Compound	Symmetry	Case	Functional	Surface energy [J/m2]
MgScGaO4	R3m	(10-11) surface	r2SCAN meta-GGA	1.2
monoclinic TaRuSr2O6	C2/m	(111) slab	r2SCAN meta-GGA	1.4
monoclinic Ti2LiS4	C2/m	(100) slab	r2SCAN meta-GGA	0.3
CuGe2Sb3	Cc	(11-1) surface	r2SCAN meta-GGA	0.6
tetragonal Ga2Zr3	P4/mbm	(201) slab	r2SCAN meta-GGA	1.8
hexagonal Pt3Ta	P6_3/mmc	(10-10) slab	r2SCAN meta-GGA	2.0
RbAg2CuTe2	C2/m	(110) surface	r2SCAN+rVV10	0.4
orthorhombic CaTiO3	Pnma	(010) surface	r2SCAN meta-GGA	1.1